{"compound": "Co(CO)2(NO)* → Co(CO)2* + NO* on Co(0001)", "method": "r²SCAN+rVV10//rev-vdW-DF2", "remark": "this method puts whole depositions too far uphill; a ligand is bound by another atom than usual", "reaction energy with each species adsorbed separately [eV]": 0.13}
{"compound": "rutile (titanium dioxide)", "system": "complex formed by Mg at the Ti position and an O vacancy, charge -1, spin 1/2, about C1 symmetry, nucleus: Ti with 6 O at 1.97 to 2.05 Å, with the most spin", "method": "DD-PBE0 on HSE06 geometries", "remark": "hardly checked against measurements for such a metal; the orbital term is left out, and may be large", "⁴⁷Ti anisotropic hyperfine coupling b (A∥ = a + 2b) [MHz]": 11.1}
{"compound": "short-circuited Mo(110)/Hf0.5Zr0.5O2(001)/Mo(110) capacitor with a polar Pca2_1 film", "system": "8 cation planes thick, ordered alloy, bcc Mo strained to fit the film, abrupt single-domain model, polarization counted from cubic fluorite, with Ta in place of the metal of the electrode's first plane at its top interface, polarized toward the top interface, at the interface that the polarization points away from", "method": "r²SCAN+rVV10", "remark": "not checked against measurements", "number of contacts per unit area between film Hf and electrode Mo atoms [per nm²]": 12.6, "minimum distance between Hf in the film and Mo in the electrode [Å]": 2.93, "average Hf(film)–Mo(electrode) contact distance [Å]": 3.40}
{"compound": "MgO", "space_group": "Fm-3m", "system": "Pt on Mg's site, net spin 2 μB at charge 0 and 1 μB at charge -1", "method": "r2SCAN", "remark": "such values missed their lab check", "PL band width W(0 K) for hole capture by the -1 state [eV]": 0.68}
{"compound": "Cu2Al3", "space_group": "P-3m1", "system": "free-standing 0.82 nm thick (11-20) film, 4 atomic layers, 300 K, current along [1-100]", "method": "RPBE on rescaled r²SCAN geometries", "remark": "not checked against measurements", "G_ball/W [G₀/nm]": 6.32, "ballistic conductance per unit cross-sectional area [×10¹⁵ S/m²]": 0.586, "ratio of ballistic conductance per cross-sectional area to that of the bulk": 0.948, "σ/σ_bulk (same constant τ)": 0.764}
{"compound": "baddeleyite (zirconia)", "system": "vacancy on O's site, threefold O site, neutral, 1e20 defects/cm³, averaged over directions", "method": "r²SCAN + T-matrix and Boltzmann transport", "remark": "this method missed its lab check; the change in the bonds probably reaches beyond the atoms calculated; the host's anharmonic force constants fit less well than usual; a lower structure may have been missed; this charge state may not be the stable one", "suppression of the phonon thermal conductivity at room temperature [%]": 11, "additional thermal resistivity at room temperature [m K/kW]": 11}
{"compound": "fluorinated (-111)-oriented slab of monoclinic ZrO2 with 18.0 × 10¹⁴ fluorine atoms per cm²", "system": "reaction Zr* + F* + C2H6(g) → Zr(C2H5)* + HF(g) at a top Zr atom (originally bonded to 6 F; already out on the surface, 6.4 Å from its lattice site), in a rebuilt form of the surface, 1.33 nm² cell", "method": "RPBE//r²SCAN+rVV10", "remark": "not checked against measurements; includes a rearrangement of the surface; the surface has many rebuilt forms, and lower ones may exist; the surface is metastable, as it has a lower form", "reaction energy of the ligand's uptake [eV]": 4.47}
{"compound": "Cu-doped Σ3 (112)[1-10] symmetric tilt grain boundary of fcc Rh", "system": "substituting for Rh, 2.83 solute atoms per nm²", "method": "r²SCAN + Landauer transport", "remark": "this method missed its lab check on pure metals' clean boundaries; may not be converged", "segregation-induced change in GB specific resistance [fΩ m²]": 0.078, "Sharvin-corrected specific resistance [fΩ m²]": 0.446, "mean probability of electron backscattering at the interface [%]": 50.8, "conductance per area from the Landauer formula [×10¹⁵ S/m²]": 1.139}